First-principles data

Crystal & Space group & System & Functional & Remark & Result \\
\hline
Ag$_3$AuIn$_3$Sb & Pmm2 & - & PBE & doubtful: it includes the strain energy of another functional's geometry & formation energy 0.01 eV per atom \\
CdS$_5$SeZn$_5$ & P3m1 & +1.6% biaxial strain parallel to (10-10) & PBE & - & lattice constant c 19.73 Å; density 4.250 g/cm³; mean distance to the nearest neighbour 2.398 Å; shortest distance from Se to its first shell of neighbours 2.453 Å; longest distance from Se to its first shell of neighbours 2.503 Å; strain normal to the (10-10) plane -1.282 % \\
NaSbCl2I2 & P3m1 & at 3 GPa & PBE+D3(BJ) & - & volume 26.8 Å³ per atom \\
CdS$_3$Sn & R3m & +3% strain along [1-100], no Poisson relaxation & PBE+D3 & - & density of states within about 0.2 eV of the Fermi level 0.209 states/eV per atom \\
Ge$_4$S$_2$SeTe & Pmmm & - & PBEsol & - & density 5.446 g/cm³; mean distance to the nearest neighbour 2.747 Å; lattice constant a 3.925 Å; lattice constant b 5.564 Å; lattice constant c 7.836 Å; mean distance from the Ge site to its 6 nearest neighbours 2.776 Å \\
O$_6$SnSr$_2$Ti & Fm-3m & - & SevenNet-0 (machine-learned potential) & - & volume 13.1 Å³ per atom \\
HfO$_8$Ti$_3$ & P-4m2 & - & PBEsol & - & volume 11.9 Å³ per atom \\
Li2NiAlO4 & C2/m & +1.5% biaxial strain in the (001) plane & PBEsol & - & density of states within about 0.2 eV of the Fermi level 0.211 states/eV per atom; spin polarisation near the Fermi level 99.88 %; largest spin moment on one atom 0.733 μB; energy relative to the unstrained cell 2.571 meV/atom; mean in-plane stress, positive in tension 3.805 GPa \\
Li2SO3 & Cc & - & LDA & doubtful & hole mass (harmonic mean over directions) 2.024 m_e \\
LaO$_7$ScSi$_2$ & C2 & -3% biaxial strain parallel to (001) & PBE & doubtful & hole mass (harmonic mean over directions) 1.691 m_e \\
MgSnO3 & R3c & -1% uniaxial strain along [0001] & PBEsol & without LO-TO splitting & highest zone-center phonon frequency 671 cm⁻¹ \\
lanthanum yttrium oxide & P3m1 & +2.4% equibiaxial strain in (0001), other strain components zero & GW (G0W0@PBE) & - & calculated band gap 5.77 eV \\